Calculated properties

bare Pt(111), C atom (in C2H6Si; bonded to 3 H and Si; one of 2 alike) of the adsorbed product of the step SiMe3* → SiMe2* + Me* (earlier: SiMe3(NMe2) dissociates at its bond to NMe2), coverage 0.94 per nm² | r2SCAN+rVV10 (remark: the program warned about the relaxation's electronic state; the product may have lower forms) | d$_{min}$(C–H) 1.09 angstrom | max. C-H bond distance 1.10 angstrom | bond length d(C-Si) 1.88 angstrom | z coordinate relative to the highest non-hydrogen atom of the slab without adsorbate 3.1 angstrom
bare β-Si3N4(10-10), C atom (in C6H17HfN3; bonded to 3 H and N; 3.3 Å above the adsorbate-free surface's top heavy atom; one of 2 alike) of reacted Hf(NMe2)4 (split into C6H17HfN3 (on N and Si), H (on N) and C2H6N (on Si)), coverage 0.76 per nm² | r2SCAN+rVV10 (remark: other products may be lower) | d$_{min}$(C–H) 1.09 angstrom | max. C-H bond distance 1.10 angstrom | bond length d(C-N) 1.45 angstrom
clean NiSi(010) surface (indexed in Pnma with b as the shortest axis), C atom (bonded to 3 H and Si; one of 3 alike) of intact adsorbed SiMe3(OH), adsorbate coverage of 0.89 per nm² | r2SCAN+rVV10 (remark: the thin slab distorts; the surface is metastable, as it has a lower form) | d$_{min}$(C–H) 1.09 angstrom | max. C-H bond distance 1.10 angstrom | bond length d(C-Si) 1.85 angstrom | z coordinate relative to the highest non-hydrogen atom of the slab without adsorbate 3.2 angstrom
monoclinic HfO$_{2}$ ($\bar{1}$11) surface after fluorination (18.3 × 10¹⁴ F atoms/cm²), C atom (bonded to 3 H and Al; one of 2 alike) of intact adsorbed AlMe2(OiPr), adsorbate coverage of 0.76 per nm² | r2SCAN+rVV10 (remark: the surface is metastable, as it has a lower form; a bond of the surface opens) | d$_{min}$(C–H) 1.09 angstrom | max. C-H bond distance 1.10 angstrom | bond length d(C-Al) 1.94 angstrom | z coordinate relative to the highest non-hydrogen atom of the slab without adsorbate 2.2 angstrom
amorphous InGaZnO4 with 6.9 OH per nm², C atom (in C12H33N4Zr; bonded to 3 H and N; one of 4 alike) of reacted Zr(NEtMe)4 (turned into C12H33N4Zr (with H from the slab, on Ga and O)), coverage 0.43 per nm² | r2SCAN+rVV10 (remark: one small patch, and a learned potential made the glass; the surface is metastable, as it has a lower form; other products may be lower) | d$_{min}$(C–H) 1.09 angstrom | max. C-H bond distance 1.10 angstrom | bond length d(C-N) 1.45 angstrom | z coordinate relative to the highest non-hydrogen atom of the slab without adsorbate 2.6 angstrom
bare GaAs (110) substrate, C atom (in C2H6N; bonded to 3 H and N; one of 2 alike) of the adsorbed product of the step Ti(NMe2)4 → Ti(NMe2)3* + NMe2*, adsorbate coverage of 0.74 per nm² | r2SCAN+rVV10 (remark: the product may have lower forms) | d$_{min}$(C–H) 1.09 angstrom | max. C-H bond distance 1.10 angstrom | bond length d(C-N) 1.44 angstrom | z coordinate relative to the highest non-hydrogen atom of the slab without adsorbate 2.4 angstrom